First-principles data

compound & space group & method & G$_{H}$ [GPa] & E$_{VRH}$ [GPa] & elastic stiffness c11 [GPa] & elastic stiffness c12 [GPa] & elastic stiffness c13 [GPa] & elastic stiffness c33 [GPa] \\
\hline
Cd$_{4}$PbS$_{5}$ & I4/mmm & PET-MAD-S 1.6 (machine-learned potential) & 32.85 & 85.21 & 106.5 & 51.27 & 46.99 & 126.8 \\